First-principles data

1. La<sub>2</sub>Rh<sub>3</sub>AgGe<sub>4</sub> in #115: r2SCAN meta-GGA mean La Bader volume 21.3 Å³, mean Rh Bader volume 20.4 Å³, mean Ag Bader volume 18.9 Å³, mean Ge Bader volume 17.3 Å³
2. ZrTi<sub>2</sub>Mn in #71: r2SCAN meta-GGA elastic stiffness C44 66.2 GPa, elastic stiffness C55 61.1 GPa, elastic stiffness C66 42.8 GPa
3. VCr2Mn in F-43m: r2SCAN meta-GGA bulk elastic modulus 101 GPa
4. La4GaSbO in Cmcm: r²SCAN+rVV10 total m<sub>s</sub> (with SOC) 1.35 μB per formula unit
5. Cs<sub>3</sub>LaTm<sub>2</sub>Te<sub>6</sub> in #12: r²SCAN+rVV10 effective mass of electrons 0.49 m0
6. K2CuCl4·2H2O in P42/mnm: r2SCAN meta-GGA in-plane (ab) electron effective mass 38 m0, electron effective mass along c 47 m0
7. TaZnGa2 in I-4m2: r2SCAN meta-GGA elastic shear modulus 89.7 GPa, modulus of elasticity 222 GPa, Poisson's ratio 0.24, volumetric mass density 10.4 g/cm³, bulk modulus B 140 GPa, universal anisotropy factor A<sub>U</sub> 0.99
8. CsRb2GdF6 in C2/m: r2SCAN meta-GGA gadolinium site moment 6.84 μ_B
9. ordered Sc<sub>2</sub>Se<sub>2.5</sub>S<sub>0.5</sub> in #12: r2SCAN meta-GGA Fermi-level DOS projected onto Sc 3d orbitals (per eV per Sc atom) 0.052, Fermi-level DOS projected onto Se 4p orbitals (per eV per Se atom) 0.031, Fermi-level DOS projected onto S 3p orbitals (per eV per S atom) 0.002
10. Ni2GaS3 in Cc: HSE06 hybrid DFT theoretical E<sub>gap</sub> 1.3 eV
11. Pd<sub>4</sub>As<sub>3</sub>Se<sub>5</sub> in #146: r2SCAN meta-GGA ΔH<sub>f</sub> -0.4 eV atom⁻¹
12. LaMn<sub>2</sub>GeP in #107: r2SCAN meta-GGA net magnetization 0.0 μB/atom
13. SnF<sub>3</sub> in #15: r2SCAN meta-GGA minimum Sn–F interatomic distance 1.94 Å
14. C<sub>17</sub>H<sub>13</sub>BrO<sub>2</sub>Se in #2: HSE06 hybrid DFT theoretical minimum direct band gap 3.68 eV, theoretical band gap with SOC 3.36 eV
15. MnTa3Se8 in Imm2: HSE06 hybrid DFT theoretical E<sub>gap</sub> 0.0 eV
16. C8H12ClCu in P-1: HSE06 hybrid DFT theoretical E<sub>gap</sub> 5.2 eV
17. Rb<sub>3</sub>K<sub>3</sub>MgBr<sub>8</sub> in #166: r²SCAN+rVV10 shifted to the HSE06 gap n<sub>∞</sub> 1.60, ε<sub>∞</sub> 2.56, RI at 589 nm 1.62, long-wavelength refractive-index anisotropy 0.004, birefringence at a wavelength of 589 nm 0.004, ν<sub>d</sub> 38
18. Ca3AuAl3Si2 in P-62m: r2SCAN meta-GGA ΔH<sub>f</sub> -0.6 eV atom⁻¹
19. La4BiSeS2 in P2/m: r²SCAN+rVV10 ε″ (interband, 3 eV) 6.1, ε″ (interband, 5 eV) 6.8
20. FrNiFeF6 in Imma: r²SCAN+U net magnetization 0.3 μB/atom
21. C<sub>13</sub>H<sub>8</sub>CuN<sub>4</sub>O<sub>6</sub> in #2: r²SCAN+rVV10 mean Cu Bader volume 10.2 Å³, mean C Bader volume 8.1 Å³, mean O Bader volume 16.7 Å³, mean N Bader volume 13.6 Å³, mean H Bader volume 4.4 Å³
22. Ti3CuAl2C in Fd-3m: r2SCAN meta-GGA theoretical E<sub>gap</sub> 0.0 eV
23. Mg<sub>3</sub>In<sub>8</sub> in #12: r2SCAN meta-GGA 5s-projected electron count per In site in the occupied bands 1.3, occupied In 5s band centre relative to E<sub>F</sub> -4.93 eV, 5p-projected electron count per In site in the occupied bands 2.1, occupied In 5p band centre relative to E<sub>F</sub> -3.42 eV
24. PuAgSn in #194: r2SCAN meta-GGA ε″ (interband, 3 eV) 11, ε″ (interband, 5 eV) 9.1
25. Ba<sub>3</sub>In<sub>6</sub>Sn<sub>5</sub> in #59: r2SCAN meta-GGA volume per atom 32 Å³ per atom
26. Fe<sub>2</sub>Ti<sub>3</sub>Nb(PO<sub>4</sub>)<sub>6</sub> in #1: r²SCAN+U K/G 3.43, longitudinal speed of sound 7.50 km s⁻¹, shear-wave speed c<sub>s</sub> 3.44 km s⁻¹, v<sub>m</sub> 3.87 km s⁻¹, Debye temperature (Θ<sub>D</sub>) 496 K, glass limit of κ<sub>lat</sub> 1.5 W m-1 K-1
27. BaZnSn in #187: r2SCAN meta-GGA CIE L* 66, CIELAB a* 11, yellowness (b*) -9, chroma (C*<sub>ab</sub>) 14
28. Ba2MgZn3Sn4 in P-4m2: r2SCAN meta-GGA CIE L* 78, CIELAB a* -1, yellowness (b*) -5, chroma (C*<sub>ab</sub>) 5
29. Hf2Ta3Ga4 in P21/c: r2SCAN meta-GGA density of electronic states at ε<sub>F</sub> 0.48 per eV per atom
30. Nb<sub>8</sub>C<sub>3</sub>N<sub>2</sub> in #12: r2SCAN meta-GGA volume per atom 13 Å³ per atom
31. TiTaIn2 in P4/mmm: r2SCAN meta-GGA d ln M/d ln V 4.83, bulk modulus B 116 GPa
32. SrY<sub>12</sub>Co<sub>6</sub> in #204: r2SCAN meta-GGA ΔH<sub>f</sub> 0.0 eV atom⁻¹